Simulation summary

Formula	Space group	System	Method	Remark	Result
β-Si$_3$N$_4$(0001) passivated by 6.0 NH$_2$ and 6.0 NH per nm²	-	etch step (*N)2SiF2 + Cl2(g) → (*N)SiClF2 + *NCl (Cl2 breaking the Si-N back bond; once the site has reacted with 1 HF; the site also has a dative bond to *NH2), 1.50 nm² cell	HSE06-D3(BJ)//r²SCAN+rVV10	r2SCAN+rVV10 missed its lab check on barriers; a higher saddle may lie on the way; a lower path may exist	intrinsic barrier from the adsorbed state 1.50 eV; transition state energy with respect to the separated reactants 1.08 eV; reverse barrier from an intermediate 1.18 eV; effective barrier, defined as the largest rise from any state to a later state 1.50 eV
shorted PbTiO$_3$-based FeCAP (P4mm phase, (001) orientation) with Pt(001) electrodes	-	9 cation planes thick, ending in TiO2, fcc Pt strained to fit the film, abrupt single-domain model	r²SCAN+rVV10	not checked against measurements; the film is so thin that its interfaces distort its middle; a band edge is near the Fermi level in r2SCAN+rVV10, so carriers may spill into the film	E$_⊥$ in the film (normal to the film plane, negative if opposing P) -3.8 MV/cm
amorphous Ga-Zn oxide (Ga:Zn = 1:1)	-	O vacancy (charge +1; the missing O was bonded to 3 Ga; nearest metals Ga at 1.6 Å, Ga at 1.9 Å, Ga at 2.7 Å, Zn at 3.2 Å and Zn at 3.2 Å)	HSE06 on r²SCAN geometries	not checked against measurements; a learned potential made the glass; this form is never the stable one in HSE06	overall ESR hyperfine broadening from In, Ga and H nuclei (standard deviation σ) 49.6 mT; root-mean-square width of the entire electron spin resonance spectrum arising from indium, gallium and hydrogen hyperfine interactions (neglecting the nucleus that broadens it most) 29.3 mT; spin PR (fraction of the ~160-atom supercell) 0.043
mixed-dimer (2×4) reconstruction of clean GaP(001)	-	reaction PH3(g) → PH2* + H* (dissociative adsorption; PH2 goes to the Ga atom and H to the P atom) at the two atoms of one dimer (bare Ga and bare P), 2.36 nm² cell	HSE06-D3(BJ)//r²SCAN+rVV10	r2SCAN+rVV10 missed its lab check on barriers	forward reaction barrier from the adsorbed state 0.99 eV; E$_{TS}$ relative to separated reactants 0.22 eV; reverse barrier 1.26 eV
(2 4 -3)/(-1 -5 3) asymmetric boundary (θ = 61°) in the C54 phase of TiSi$_2$	-	with a the shortest axis and c the longest	DFT-r2SCAN	not checked against measurements	GB energy 1.41 J/m^2
Al(C$_2$H$_5$)Br$_2$ dissociation into AlBr$_2$ and C$_2$H$_5$ on the Al-terminated (110) surface of γ-TiAl	-	-	r²SCAN+rVV10//rev-vdW-DF2	this method puts whole depositions too far uphill; the slab's lower magnetic state isn't used	ΔE$_{rxn}$ (species adsorbed separately) 0.26 eV
amorphous Al2O3 with 7.2 OH per nm²	-	surface O atom (bonded to 3 Al, and to Hf of the adsorbate; 1.7 Å below the adsorbate-free surface's top heavy atom) beside intact adsorbed HfI4, coverage 0.90 per nm²	r²SCAN+rVV10	one small patch, and a learned potential made the glass; the surface is metastable, as it has a lower form; a bond of the surface opens	min. O-Al bond distance 1.86 angstrom; max. O-Al bond distance 2.01 angstrom; O–Hf(ads) bond length 2.32 angstrom
gaseous NiFCl⁺	-	cation of: chlorofluoronickel	ωB97M-V//ωB97X-D3(BJ)	a ground state's spin is unsure	ground-state spin multiplicity (2S + 1) 4
stepped 4H-SiC(000-1) surface with bilayer steps, H-terminated except at the reaction site	-	reaction CH3* + H* → CH2* + H2(g) (elimination from an adsorbed fragment; the group's H leaves with the other site's H, and its C atom bonds to that site) at an atom of a step's edge and the lower terrace's nearest (Si-CH3 and C-H), 2.62 nm² cell	r²SCAN+rVV10	-	ZPVE correction to the activation barrier -0.32 eV; zero-point energy correction to the reaction energy to the separated products -0.29 eV
TiCl$_4$ + AlI$_2$ → AlClI$_2$ + TiCl$_3$ reaction with all species adsorbed on Al-terminated Al$_3$Ti(110)	-	-	harmonic transition-state theory on optB88-vdW//rev-vdW-DF2	the same calculation in rev-vdW-DF2 missed its lab check on barriers; the saddle has no imaginary mode on a rigid slab; the program warned about an electronic state	log10(k$_f$/s⁻¹) at 200 °C, per site at unit coverages 8.2; log10(k$_f$/s⁻¹) at 300 °C, per site at unit coverages 9.0; log10(k$_f$/s⁻¹) at 400 °C, per site at unit coverages 9.6; log10 of the reverse rate coefficient in s⁻¹ per surface site at 300 °C, for unit coverages of the reacting species 10.8
gas-phase reaction Bi(nPr)3 → Bi(nPr)2 + nPr	-	-	CCSD(T)//PBE0-D3(BJ)	not checked against measurements	bond dissociation energy at 298 K (as an enthalpy) 207.6 kJ/mol
gaseous RuI	-	name: ruthenium monoiodide	ωB97X-D3(BJ)	-	ZPE 0.009 eV; ω$_e$ 146 1/cm
aqueous Si–N bond cleavage in Si(NH$_2$)$_2$F-N(SiH$_3$)$_2$ (Si3N4 cluster model) by H2O with the assistance of H$_3$PO$_4$	-	3 further explicit waters, etchant at 1 mol/L, associative path	r²SCAN-D4/SMD//B3LYP-D4	this method missed its lab check	Gibbs free energy of the product complex relative to the separated reactants at 25 °C -90.4 kJ/mol
Ca-alloyed SrHfO$_3$ perovskite with 2 Ca on the Sr sublattice per 8 formula units	-	one quasi-random cell, stress-free, space group P21/m, pseudocubic axes a ≤ b ≤ c	DFT-PBEsol	the same calculation in PBEsol on the r2SCAN+rVV10 structure missed its lab check	optical relative permittivity parallel to a 4.42; optical dielectric constant along the b axis 4.44; high-frequency dielectric constant along c 4.47
the gas-phase dissociation ZrMe(OMe)⁻ → Zr(OMe)⁻ + CH3	-	-	ωB97M-V//ωB97X-D3(BJ)	not checked against measurements	energy change on dissociation at 0 K 3.11 eV
[Ta(C$_2$O$_4$)(OH)$_4$]- (solvent: water)	-	distorted octahedral, singlet, ligand bound by 2 carboxyl O; ligand, in any protonation state: oxalate	ωB97M-V/SMD//B3LYP-D4 with no outer waters	-	intrinsic atomic orbital (IAO) charge of the Ta atom 1.99 e; intrinsic atomic orbital charge on the oxalate ligand -1.39 e; IAO charge per coordinated OH group (avg.) -0.40 e; maximum hydrogen IAO charge 0.422 e
a single Mo adatom on W(110) with Ag in a quarter of its top layer	-	-	transition-state theory on RPBE with r²SCAN+rVV10's prefactor	not checked against measurements; the added element's arrangement is assumed; the prefactor is assumed, and may be tenfold off	per-path rate constant for adatom exchange with a surface atom at 25 °C 4.5e-11 s⁻¹; per-path rate constant for adatom exchange with a surface atom at 100 °C 2e-06 s⁻¹; per-path rate constant for adatom exchange with a surface atom at 250 °C 0.42 s⁻¹; per-path rate constant for adatom exchange with a surface atom at 400 °C 370 s⁻¹
the aqueous equilibrium [Pd(OH)2(H2O)2] ⇌ [Pd(OH)3(H2O)]⁻ + H⁺	-	-	LC-ωPBE-D3(BJ)/SMD//B3LYP-D4 with no outer waters and a literature proton hydration energy	the same calculation in ωB97M-V/SMD missed its lab check; the method's mean absolute error on like measurements is 4.1 log units	pK_a at 25 °C 11.6
gas-phase reaction GaEtCl2 → GaHCl2 + C2H4	-	-	transition-state theory on PBE0-D3(BJ)	not checked against measurements	lg(k∞/s⁻¹) at T = 200 °C -9.3; lg(k∞/s⁻¹) at T = 300 °C -5.5; lg(k∞/s⁻¹) at T = 400 °C -2.7
amorphous 1:1:2 indium-gallium-zinc oxide	-	Zn atom (bonded to 3 O at 1.89 to 1.95 Å), defect-free, quenched sample 4	r²SCAN with semicore states	such values missed their lab check; a learned potential made the glass	⁶⁷Zn quadrupole coupling constant (C_Q) 52.6 MHz
low-cristobalite SiO$_2$(101) with 4.9 single silanol groups per square nanometre	-	reaction O-Hf(NEtMe)3* + MeOH → O-Hf(NEtMe)2(OMe)* + HNEtMe (co-reactant's ligand exchange; following O-H* + Hf(NEtMe)4 → O-Hf(NEtMe)3* + HNEtMe; the grafted Hf is bonded to one O and one OH of the surface), 1.63 nm² cell	ωB97M-V//r²SCAN+rVV10	r2SCAN+rVV10 missed its lab check on barriers; a barrierless path may exist	forward reaction barrier from the adsorbed state 0.28 eV; E$_{TS}$ relative to separated reactants -0.57 eV; reverse activation energy from the adsorbed products 0.44 eV; energetic span δE, max(E$_j$ − E$_i$) with state j after state i, desorption included 0.74 eV
RuAl	Pm-3m	[001] step on the (110) surface, unreconstructed, one layer high, from the vicinal (430) surface with terraces 14.7 Å wide, lowest-energy edge termination in PBEsol at midway chemical potentials, whose least coordinated atom is Al with 8 neighbours, with 0.5 more Al atoms per period than the crystal and its terraces would have, for the Ru atom with 13 neighbours within 3.09 Å	DFT-PBEsol	-	outward relaxation perpendicular to the vicinal surface relative to the bulk-terminated position 0.08 angstrom; mean signed deviation of bond lengths from their bulk values 0.3 %; centroid of the occupied d-projected DOS with respect to E$_F$ -2.22 eV
W$_5$Si$_3$	I4/mcm	point defect W$_\text{i}$	RPBE	the same calculation in r2SCAN missed its lab check on diffusion in compounds; its lowest form is W on Si's site plus Si interstitial; a lower path may exist	migration barrier in the basal plane 1.96 eV; activation energy for diffusion in the basal plane (formation + migration), stoichiometric crystal at 300 °C 6.67 eV; E$_m$ (⊥ c) from the lowest metastable minimum on the path 1.71 eV; E$_{sp}$ − E$_{unrec}$ (⊥ c), saddle point minus unreconstructed defect 1.19 eV; migration barrier along c 2.22 eV; activation energy for diffusion along c (formation + migration), stoichiometric crystal at 300 °C 6.93 eV
Mo(NH$_3$)(CO)$_6$* on the Mo/N-terminated β-Mo$_2$N(001) surface	-	-	rev-vdW-DF2	this method missed its lab check	formation energy w.r.t. Mo(s) + CH$_4$(g) + H$_2$O(g) + NH$_3$(g) + H$_2$(g) 8.57 eV